DFT results

| Formula | Symmetry | System | Theory | Electron affinity [eV] |
|---|---|---|---|---|
| GeSc₂Se₂Te₂ | Imm2, #44 | (100) slab, d_slab = 8.6 Å | PBE | 4.08 |
| ordered MgSe₀.₂₅Te₀.₇₅ | Cm, #8 | (010) slab, d_slab = 9.0 Å | PBE | 3.36 |